DFT results

We ran DFT-r2SCAN on Rb4K2AsBi (P3m1, #156) and found that its E_f is -0.4 eV atom⁻¹. When Pt3O4 (Pm-3n, #223) is calculated with DFT-HSE06 (remark: doubtful: it includes the strain energy of another functional's geometry), the E_f is -0.4 eV atom⁻¹. In experiments on Pt3O4 (phase not stated), the formation enthalpy is -39 kcal/mol (298 K). We ran SG4 on ordered BaZn0.5Hg1.5AlGe (C2, #5) (remark: doubtful: it includes the strain energy of another functional's geometry) and found that its E_f is -0.4 eV atom⁻¹. When ordered Ti5Ta0.5Nb0.5Sb2 (I-42m, #121) is calculated with DFT-PBEsol, the E_f is -0.4 eV atom⁻¹. When Sr2PbSnO (P4/mmm, #123) is calculated with DFT (LDA) (remark: doubtful: it includes the strain energy of another functional's geometry), the E_f is -1.3 eV atom⁻¹. When NaAlPb2O6 (R3, #146) is calculated with DFT-PBEsol, the E_f is -1.6 eV atom⁻¹. We ran mBEEF on LaPtI (P-3m1, #164) (remark: doubtful: it includes the strain energy of another functional's geometry) and found that its E_f is -1.5 eV atom⁻¹. When IrGeSe (P21, #4) is calculated with DFT-PBEsol, the E_f is -0.4 eV atom⁻¹. We ran N12 on Sr2P2O7 (C2/m, #12) (remark: doubtful: it includes the strain energy of another functional's geometry) and found that its E_f is -2.8 eV atom⁻¹. When Ca4Mg3 (R-3, #148) is calculated with DFT-HSE06 (remark: doubtful: it includes the strain energy of another functional's geometry), the E_f is 0.0 eV atom⁻¹. We ran DFT-HSE06 on CaZn2GaAl (I-4m2, #119) (remark: doubtful: it includes the strain energy of another functional's geometry) and found that its E_f is -0.3 eV atom⁻¹. When V2Mn3CoSi2 (R3m, #160) is calculated with DFT-r2SCAN, the E_f is -0.4 eV atom⁻¹. We ran DFT-r2SCAN on Ca2SF2 (P-3m1, #164) and found that its E_f is -3.5 eV atom⁻¹. When Co5Ir7 (Cmmm, #65) is calculated with DFT-HSE06 (remark: doubtful: the cell isn't fully relaxed), the E_f is 0.0 eV atom⁻¹. When a two-dimensional crystal of Nb2Sn3S10 (C2/m, #12) (1L) is calculated with vdW-DF-cx (remark: doubtful: it includes the strain energy of another functional's geometry), the E_f is -0.7 eV atom⁻¹. When GeSi2N4 (P21/m) is calculated with WC (remark: doubtful: it includes the strain energy of another functional's geometry), the E_f is -0.8 eV atom⁻¹. When MgHgPbSiP4 (I-4, #82) is calculated with DFT-r2SCAN, the E_f is -0.2 eV atom⁻¹. We ran DFT (LDA) on ZrNbMn2 (Fm-3m, #225) (remark: doubtful: it includes the strain energy of another functional's geometry) and found that its E_f is -0.1 eV atom⁻¹. We ran rev-vdW-DF2 on a sheet of HgHI (P1) (1 layer) and found that its E_f is -0.2 eV atom⁻¹. When ZnNbF6 (P312, #149) is calculated with SevenNet-0 (machine-learned potential), the E_f is -2.6 eV atom⁻¹. We ran DFT-HSE06 on CaIn2As2O7 (R32, #155) and found that its E_f is -1.6 eV atom⁻¹. We ran DFT-PBEsol on Zr2Ta3C5 (R-3m, #166) and found that its E_f is -0.8 eV atom⁻¹. When Na2TaBiO6 (R3, #146) is calculated with DFT-HSE06, the E_f is -1.9 eV atom⁻¹. We ran DFT (LDA) on In3Ga2Sb5 (I-4m2) (remark: doubtful: it includes the strain energy of another functional's geometry) and found that its E_f is -0.1 eV atom⁻¹. We ran DFT-HSE06 on RuAgO4 (P-1, #2) (remark: doubtful: it includes the strain energy of another functional's geometry) and found that its E_f is -0.3 eV atom⁻¹. When Ag2SbTe2Se (Cmc21, #36) is calculated with DFT (LDA) (remark: doubtful: it includes the strain energy of another functional's geometry), the E_f is 0.1 eV atom⁻¹. We ran DFT (LDA) on HfCl4 (P2/c, #13) (remark: doubtful: it includes the strain energy of another functional's geometry) and found that its E_f is -2.0 eV atom⁻¹. When it is measured, the formation enthalpy is -237 kcal/mol (298 K). We ran DFT-PBEsol on Na2ThAs2 (P-3m1, #164) and found that its E_f is -0.8 eV atom⁻¹. We ran DFT-HSE06 on Ru3RhPt2 (P3m1, #156) (remark: doubtful: it includes the strain energy of another functional's geometry) and found that its E_f is 0.0 eV atom⁻¹. We ran DFT (LDA) on K4Li3AgSe4 (I-42m, #121) and found that its E_f is -1.1 eV atom⁻¹. We ran PET-OMat-S (machine-learned potential) on Sr2Zn3InGe4 (P-4m2, #115) and found that its E_f is -0.3 eV atom⁻¹. We ran r²SCAN+SOC on SrAgIn (P-62m, #189) (remark: doubtful: it includes the strain energy of another functional's geometry) and found that its E_f is -0.4 eV atom⁻¹.